DFT results

a mean-field microkinetic model on optB88-vdW//rev-vdW-DF2 (worse than guessing on published processes) predicts that thermal ALD of Mo on the Mo(110) surface from alternating pulses of MoI4 and 1,3-cyclohexadiene (CHD) (doses: 10 Pa for 2 s then 100 Pa for 10 s, with 5 s purges, chd: 1,3-cyclohexadiene) (remark: this model missed its lab check; no growth of Mo; that may be false, as this functional puts deposition too far uphill) has a net Mo growth per cycle (100 °C) of 0.00 atoms/nm² and a net Mo growth per cycle (200 °C) of 0.0077 atoms/nm².